DFT results

dicobalt silicide in Pnma / PBEsol+DMFT / highest long-lived on-site d-electron moment in the paramagnetic (PM) phase 0.286 μB / largest instantaneous d-shell moment m$_{inst}$ 1.407 μB
strontium ruthenium iron oxide (SrRuFeO$_{6}$) in P312, osmium substituting for iron, 1-in-6 replacement / PBEsol+DMFT / highest long-lived on-site d-electron moment in the paramagnetic (PM) phase 2.912 μB / largest instantaneous d-shell moment m$_{inst}$ 3.153 μB